Computed values

| compound | symmetry | method | E_exfol [meV/Å²] | exfoliation energy E_exf [meV/atom] | exfoliation energy E_exf with the layer frozen at its bulk geometry [meV/Å²] |
|---|---|---|---|---|---|
| Br1 Ca1 I2 In1 | P21/m | r²SCAN+rVV10 | 11.2 | 61 | 14.3 |